gas-phase abstraction from SiCl4 by GeH3 to form SiCl3 and GeH3Cl | CCSD(T)//ωB97X-D3(BJ) (remark: the same calculation in ωB97M-V missed its lab check on activation energies; its basis overbinds saddles with such heavy atoms, so the barrier is probably too low) | activation enthalpy ΔH‡ at 298 K for the doublet pathway from isolated reactants: 90.4 kJ mol⁻¹
vapor-phase oxidative addition (OA) step PtCl2(CO)2 + H2S → PtH(SH)Cl2(CO)2 | ωB97M-V//ωB97X-D3(BJ) (remark: this method missed its lab check on activation energies) | enthalpy of activation at 298 K (singlet pathway, from separated reactants): 158.6 kJ mol⁻¹
the gas-phase ligand exchange WO2(CH3)Cl + Al(CH3)3 → WO2(CH3)2 + Al(CH3)2Cl | CCSD(T)//ωB97X-D3(BJ) (remark: not checked against measurements; the saddle lies below the separated products; its basis overbinds saddles with such heavy atoms, so the barrier is probably too low) | enthalpy of activation at 298 K (singlet pathway, from separated reactants): -51.7 kJ mol⁻¹
the gas-phase abstraction Rh(EtCp)(CO)2 + CH3 → Rh(cyclo[C(CHCH3)CHCHCHCH])(CO)2 + CH4 | r2SCAN-D4//ωB97X-D3(BJ) (remark: the same calculation in ωB97M-V missed its lab check on activation energies) | activation enthalpy ΔH‡ at 298 K for the doublet pathway from isolated reactants: 18.3 kJ mol⁻¹